DFT results

We ran r²SCAN on a (110) surface slab of Mg2Pb (~10 Å thick, outermost Pb replaced by Si) and found that its ionization potential (IP) is 3.46 eV.
When Lu2GeSiO7 in Cm, monoclinic is calculated with r²SCAN, the m_e* is 0.44 m_0.
When Si incorporated on the Al sublattice (site 2 of 4) in ordered In0.25Ga0.25Al0.5N in Cm, monoclinic (substituted fraction x = 1/8) is calculated with r²SCAN, the length of lattice vector a is 11.92 Å, the b-axis length is 3.213 Å, the unit cell dimension c is 11.24 Å, the average distance from the dopant site to its 4 nearest neighbors is 1.799 Å and the relative change in volume per atom is 0.257 %.
We ran HSE06@PBE on a (10-10)-oriented surface of wurtzite GaN (d_slab = 11.2 Å) and found that its ionization potential (IP) is 6.52 eV. In the lab, GaN (P63mc) shows an ionisation energy of 7.5 eV (p-type; sum of electron affinity and band gap).
When Mn incorporated on the Fe sublattice (site 1 of 4) in Fe7Co4Ni3 in P4/mmm, tetragonal (7.14% Mn-doped) is calculated with PBE, the length of lattice vector a is 2.747 Å, the unit cell dimension c is 21.53 Å, the average distance from the dopant site to its 12 nearest neighbors is 2.574 Å and the relative change in volume per atom is 0.762 %.
We ran HSE06@PBE on a sheet of AuBr and found that its computed largest E_g near the Fermi energy is 2.869 eV and its computed electronic gap between occupied and empty levels is 2.869 eV.
We ran PBE on the (100) surface of ZnO in P42/mnm (11.2 Å film) and found that its computed lowest direct band-gap energy E_dir is 0.988 eV. When bulk ZnO (P63mc) is measured, the band gap is 3.3 eV (298 K).
We ran PBEsol on TiCoCu2 in Pmmm, orthorhombic and found that its average DOS within approximately ±0.2 eV of the Fermi level is 0.639 states/eV per atom, its mean magnitude of the group velocity on the Fermi surface is 3.095 10⁵ m/s, its spin polarization P close to the Fermi level is -21.24 % and its maximum atom-resolved spin moment is 0.579 μ_B.
When a (100)-oriented surface of Ga3NAs2 in I-4m2, tetragonal (d_slab = 7.6 Å) is calculated with RPBE (remark: doubtful: it includes the strain energy of another functional's geometry), the specific surface energy is 0.35 J/m².
When Ta2N in I41/amd is calculated with LDA, the average DOS within approximately ±0.2 eV of the Fermi level is 0.394 states/eV per atom.
We ran PBEsol on In3AsSb2 in I-4m2, tetragonal and found that its ΔE_f is -0.10 eV/atom.
When a two-dimensional structure of ordered GaSe0.5S0.5 in P-3m1, trigonal (number of layers: 4) is calculated with HSE06@PBE, the computed E_gap is 2.21 eV.
When ordered W0.5Mo0.5Te2 in Pmn21, orthorhombic is calculated with r²SCAN (remark: doubtful: it includes the strain energy of another functional's geometry), the ΔE_f is -0.17 eV/atom.
We ran PBEsol on the (11-20) surface of Bi3Se2S in P-3m1 (6.8 Å film) and found that its vacuum work function is 4.26 eV.
When Bi incorporated on the vanadium sublattice in Hf2TiVN4 in P2/m, monoclinic (substituted fraction x = 1/4) is calculated with PBEsol (remark: doubtful: it includes the strain energy of another functional's geometry), the energy of substitution is 7.27 eV.
We ran LDA on a (010)-oriented surface of monoclinic ZrO2 in P21/c, monoclinic (d_slab = 10.4 Å) (remark: doubtful: the cell's symmetry or starting geometry may have kept it from a lower structure) and found that its specific surface energy is 2.81 J/m². Experiment gives ZrO2 (monoclinic, P21/c) a mean surface energy of 2.9 J/m² (surface enthalpy, hydrated surface, averaged over facets, calorimetry on nanoparticles).